α-cristobalite SiO2(101) with 4.9 single silanols per nm², reaction Ge-O-H* + TiCl4 → Ge-O-TiCl3* + HCl (next cycle's ligand exchange; following O-H* + GeCl4 → O-GeCl3* + HCl and then O-GeCl3* + H2O → O-GeCl2(OH)* + HCl and then O-GeCl2(OH)* + H2O → O-GeCl(OH)2* + HCl and then O-GeCl(OH)2* + H2O → O-Ge(OH)3* + HCl; the grafted Ge is bonded to one O of the surface), 1.63 nm² cell | HSE06-D3(BJ)//r²SCAN+rVV10 with a CCSD(T) cluster correction (remark: not checked against measurements) | adsorption energy before reaction (negative if bound): -0.86 eV | reaction energy (from the separated reactants to the separated products): -0.42 eV | reaction energy (from the separated reactants to the adsorbed products, before desorption): -0.93 eV | desorption energy of the gaseous product: 0.51 eV
reaction TaCp(CO)3* → Ta(CO)3* + (Cp)* on N-terminated ε-TaN(10-11) | RPBE//rev-vdW-DF2 | activation barrier from the adsorbed reactant: 0.13 eV